Simulation summary

Calculations on hydrophilite (calcium chloride) with DFT (PBEsol) yield a hole effective mass mh* harmonically averaged over directions of 3.158 mₑ, a Hill shear modulus of 12.24 GPa, a Young's modulus (Voigt–Reuss–Hill average) of 30.44 GPa, a longitudinal wave velocity of the polycrystalline aggregate of 4.010 km s⁻¹ and an isotropic aggregate VS of 2.336 km s⁻¹.
With DFT (PBE), we obtain for AlBP2 [P3m1, trigonal] ((11-20) in-plane biaxial strain of +0.5%) a hole effective mass mh* harmonically averaged over directions of 0.409 mₑ, a strain-induced change in total energy of 0.632 meV per atom and an avg. in-plane stress (+ = tension) of 1.297 GPa.
Calculations on GeSi3 [P3m1, trigonal] with DFT (PBEsol) (remark: doubtful: the gap is so narrow that the bands may be inverted) yield a hole effective mass mh* harmonically averaged over directions of 0.201 mₑ.
Calculations on 3C-silicon carbide [F-43m, cubic] (under 20 GPa pressure) with DFT (PBEsol) (remark: doubtful) yield a hole effective mass mh* harmonically averaged over directions of 0.514 mₑ. As measured, SiC (3C, F-43m) at ambient pressure has a hole mass of 0.45 m_e.